With ωB97M-V//r²SCAN+rVV10 with a CCSD(T) cluster correction, we obtain for the etch step (*O)2SiF2 + HF(g) + HF(g) → (*O)SiF3 + *OH + HF(g) (HF breaking the Si-O back bond, with a second HF as the proton's relay; once the site has reacted with 1 HF) on OH-terminated α-cristobalite SiO2(101) (4.9 single silanols/nm²) (1.63 nm^2 surface supercell) (remark: not checked against measurements) an E_coads of both molecules before reaction (negative if bound) of -1.20 eV, a ΔE_rxn (separated reactants → separated products) of -0.31 eV, a reaction energy before product desorption, relative to the separated reactants of -0.77 eV and an E_des(product) of 0.46 eV.